Q: What does mBEEF give for rhombohedral MgPb$_4$S$_4$Se in R3m, no. 160 (remark: doubtful: it includes the strain energy of another functional's geometry)?
A: The formation energy is -0.70 eV per atom.

Task: estimate the DFT (r2SCAN) result for orthorhombic Fe$_2$InY$_2$ in Cmmm, no. 65.
Answer: density of states within about 0.2 eV of the Fermi level 0.801 states/eV per atom

Q: What does DFT (PBEsol) give for tetragonal Ag$_2$CuInS$_4$ in I-42m, no. 121 (+0.8% equibiaxial strain in (001))?
A: The computed band gap is 0.00 eV.

Q: What does DFT (r2SCAN) give for orthorhombic AlB$_2$Ga$_2$N$_5$ in Imm2, no. 44?
A: The onset of strong absorption (10 per μm) is 4.964 eV, the reflectance at 589 nm is 15.02 %, the refractive index at 589 nm is 2.266, the extinction coefficient at 589 nm is 0.000, the refractive index at 193 nm is 2.799 and the extinction coefficient at 193 nm is 0.495.